DFT results

- Fm-3m KCl(110) on Pm-3m TlCl(110): r²SCAN+rVV10 with HSE06 band edges valence offset (film less substrate) -1.62 eV, conduction offset (film less substrate) 2.71 eV
- P42/mnm MgF2 (100)/P42/mnm GeO2 (110) heterointerface, lattice match 4: r²SCAN+rVV10 with HSE06 band edges valence offset (film less substrate) -3.42 eV, conduction offset (film less substrate) 2.46 eV
- P4/nmm BiOCl(001) on C2/m As2Te3(001), fit 2: r²SCAN+rVV10 with HSE06 band edges valence offset (film less substrate) -3.23 eV, conduction offset (film less substrate) -0.537 eV
- P63mc PbI2(0001) [4H polytype] on C2/m As2Te3(001): r²SCAN+rVV10 with HSE06 band edges valence offset (film less substrate) -1.70 eV, conduction offset (film less substrate) -0.167 eV
- Pm-3m SrTiO3(110) on P63/mmc AgAlO2(10-10): r²SCAN+rVV10 with HSE06 band edges valence offset (film less substrate) -1.72 eV, conduction offset (film less substrate) -1.26 eV
- Fm-3m LiBr(110) on P2/c GdTaO4(001): r²SCAN+rVV10 with HSE06 band edges (remark: 4f levels left out) valence offset (film less substrate) 0.727 eV, conduction offset (film less substrate) 1.26 eV
- Fm-3m CaF2(110) on P63/m LaBr3(11-20), fit 2: r²SCAN+rVV10 with HSE06 band edges valence offset (film less substrate) -1.13 eV, conduction offset (film less substrate) 3.96 eV
- F-43m BN (110)/P4/nmm WO3 (001) heterointerface: r²SCAN+rVV10 with HSE06 band edges valence offset (film less substrate) 1.15 eV, conduction offset (film less substrate) 5.27 eV
- Cmcm KCuO2 (010)/R-3m Sb2Te2Se (0001) heterointerface: r²SCAN+rVV10 with HSE06 band edges valence offset (film less substrate) -0.694 eV, conduction offset (film less substrate) 2.04 eV
- Fm-3m K2SiF6 (110)/Fm-3m CdF2 (110) heterointerface, lattice match 2: r²SCAN+rVV10 with HSE06 band edges valence offset (film less substrate) -0.873 eV, conduction offset (film less substrate) 4.10 eV
- P-3m1 MgBr2 (0001)/I4/m Ga2Te5 (121) heterointerface, lattice match 2: r²SCAN+rVV10 with HSE06 band edges valence offset (film less substrate) -2.23 eV, conduction offset (film less substrate) 1.73 eV
- P63mc AlN (10-10)/Pnnm OsSb2 (110) heterointerface, lattice match 3: r²SCAN+rVV10 with HSE06 band edges valence offset (film less substrate) -1.68 eV, conduction offset (film less substrate) 3.08 eV